Calculated properties

formula	space group	system	theory	remark	result
chlorine-passivated Si(100)-2×1 surface with a single Cl on every dimer atom	-	Al atom (in C4H10Al; bonded to 2 C, and to Cl of the surface) of reacted AlEt3 (split into C4H10AlCl (with Cl from the slab, with no bond to the surface) and C2H5 (on Si)), adsorbed at a surface density of 0.85 × 10¹⁴ per cm²	HSE06 ΔSCF on r²SCAN+rVV10 geometries	not checked against measurements; other products may be lower	Al 2p3/2 CLS (reference: Al coordinated to 3 C in a free Et3Al molecule) -0.08 eV
aqueous [Mn(OH)3(H2O)3]	-	octahedral, quintet	ωB97M-V/SMD//B3LYP-D4 with no outer waters	-	highest occupied MO energy -9.877 eV; LUMO energy level (E<sub>LUMO</sub>, potentially a diffuse state) 0.178 eV; continuum solvation energy -168.4 kJ/mol; magnitude of the dipole moment 8.87 D
dissociation of adsorbed MoO<sub>2</sub>Cl<sub>2</sub> into adsorbed MoOCl<sub>2</sub> and O on O-precovered Mo(110) (10.7 O atoms per nm²)	-	cell cross-section 1.12 nm^2	r²SCAN+rVV10//rev-vdW-DF2	the same calculation in rev-vdW-DF2 missed its lab check on clean surfaces' barriers; the layer has a lower arrangement that the search missed; the barrier may be far too high, as the path may not begin at the reactant's lowest pose; the layer rearranges into a higher form than its reference, and a lower one may exist	saddle-point energy with respect to the gaseous reactant -2.52 eV; transition-state energy relative to that on the clean surface, both referenced to the gas phase 2.69 eV
an extra In atom in amorphous SiO2	-	charge +3, mean over cells' lowest sites	r2SCAN meta-GGA	a learned potential made the glass	Bader charge on the In atom 2.04 e; total spin moment of the cell 0 Bohr magnetons
(0001) face of beta-Si<sub>3</sub>N<sub>4</sub> covered with 6.0 OH and 6.0 NH per nm²	-	ordered monolayer of the silanetriol C18H40O3Si (O-H* + R-Si(OH)3 → O-Si(OH)2R* + H2O, R = octadecyl), 2 molecules/nm², 1 per cell	rev-vdW-DF2	the silanes aren't cross-linked	n(gauche) for the tail bonds 0 per cell; average number of bonds anchoring the adsorbate to the surface 1 per molecule; length of the bond between the molecule's silicon atom and the surface oxygen atom 1.65 Å
elementary step SiHN(CH<sub>3</sub>)<sub>2</sub>* → SiN(CH<sub>3</sub>)<sub>2</sub>* + H* at the Ni/Si-terminated (111) surface of NiSi	-	-	harmonic transition-state theory on optB88-vdW//rev-vdW-DF2	the same calculation in rev-vdW-DF2 missed its lab check on barriers	log10(k<sub>f</sub>/s⁻¹) at 200 °C 5.7; log10(k<sub>f</sub>/s⁻¹) at 300 °C 7.0; log10(k<sub>f</sub>/s⁻¹) at 400 °C 8.0; log10 k<sub>b</sub> (s⁻¹ per site, unit coverages) at 300 °C 4.7
PtAg<sub>3</sub>	Pm-3m	-	r²SCAN + spin-orbit coupling + Boltzmann transport	the same calculation in r2SCAN missed its lab check	intrinsic (phonon-limited) resistivity ρ at 295 K 2.90 μΩ cm; intrinsic (phonon-limited) resistivity ρ at 373 K 3.68 μΩ cm; intrinsic (phonon-limited) resistivity ρ at 673 K 6.64 μΩ cm
amorphous SiO2	-	reaction Si-O + H2O → Si-OH + H-O of one molecule with one Si-O bond, at one 1.65 Å bond picked for a low product, with the attacked Si bonded to 4 O, and the leaving O to 2 Si at an angle of 157° to the bond	PBE0-D3(BJ) on r²SCAN+rVV10 geometries	not checked against measurements; a learned potential made the glass	ΔE(free molecule + empty glass → pre-reaction complex) 0.00 eV
a-In–Ga–Zn–O with cation ratio In:Ga:Zn = 10:1:1	-	In atom (with a share of the trapped electrons; neighbours O at 2.12, 2.16, 2.16 and 2.16 Å; nearest metal Ga at 2.81 Å; 5.45 Å from the defect) at interstitial H (charge -1; as a hydroxyl; nearest metals In at 2.6 Å, Ga at 2.7 Å, In at 2.7 Å, In at 2.7 Å and In at 2.8 Å)	LAK ΔSCF on r²SCAN geometries	not checked against measurements; a learned potential made the glass; it may ionize in a larger cell; metals trap two of the electrons, and in HSE06 such forms are almost never as stable as charge +1; without the cell's charged background, about 0.2 eV higher per unit of positive charge	ΔE<sub>B</sub>(In 3d) with respect to the pristine-film In average -0.33 eV
InGaZnO<sub>4</sub> (amorphous)	-	O atom (bonded to 2 In, 1 Ga and 1 Zn; 3.54 Å from the defect) at interstitial H (charge -1; as H on metal; nearest metals Ga at 1.7 Å, Zn at 1.7 Å, Zn at 2.8 Å, Ga at 3.1 Å and Zn at 3.2 Å)	HSE06 on r²SCAN geometries	such values missed their lab check; a learned potential made the glass; usually not the lowest form at this charge	¹⁷O quadrupolar coupling constant C_Q 3.12 MHz
fluorinated m-HfO<sub>2</sub>(-111) (18.3 F/nm²) with adsorbed SF<sub>6</sub>	-	non-dissociative adsorption, θ = 0.76 nm⁻²	r²SCAN+rVV10	the surface is metastable, as it has a lower form	Q<sub>Bader</sub>(adsorbate), net 0.00 e; E<sub>vac</sub>(after adsorption) − E<sub>vac</sub>(before adsorption) -0.23 eV
wurtzite GaN doped with 33.3% Y on the cation sites	-	fully relaxed Ga<sub>32</sub>Y<sub>16</sub>N<sub>48</sub> supercell, one special quasi-random structure	r²SCAN+rVV10	this method missed its lab check	ε∞ (E ⊥ c) 6.02; extraordinary component of the high-frequency dielectric tensor, E ∥ c 6.05
elementary step TiHNF* → TiNF* + H* at the N/Ti-terminated (100) surface of TiN	-	-	RPBE//rev-vdW-DF2	-	E<sub>a</sub> from the adsorbed reactant 1.66 eV
Σ37 (610)[001] symmetric tilt grain boundary in fcc Al	-	-	RPBE	not checked against measurements	work of separation per unit area 1.32 J/m2
regular Ge-Ge bonding site near the interface of Ge(001) with GeO<sub>2</sub>	-	1.1 Å into the Ge from interface 1, total charge 0, reaction: Ge-Ge + H2O → Ge-OH + H-Ge	HISS + transition-state theory with a kT/h prefactor	one path at one site in one model; not checked against measurements	lg(k<sub>f</sub>/s⁻¹), ZPE-corrected, at 125 °C -22.7; lg(k<sub>f</sub>/s⁻¹), ZPE-corrected, at 400 °C -7.9; log10(k<sub>rev</sub>/s⁻¹) with zero-point energy correction at 125 °C -3.6; log10(k<sub>rev</sub>/s⁻¹) with zero-point energy correction at 400 °C 3.4
electron-impact fragmentation of BCl<sub>2</sub>(NH<sub>2</sub>) gas into the cation BCl(NH<sub>2</sub>)⁺ and the atomic anion Cl⁻	-	-	ωB97M-V//ωB97X-D3(BJ)	not checked against measurements	thermochemical onset at 0 K 8.36 eV